DFT results

When a pair made of a substitutional S atom and a substitutional Au atom in c-Si (q = 0, S = 1/2, approximate Cs symmetry) is calculated with HSE06, the net spin on all the Au atoms is 0.21 electrons, the net spin on all the S atoms is 0.01 electrons and the net spin on all the Si atoms is 0.78 electrons.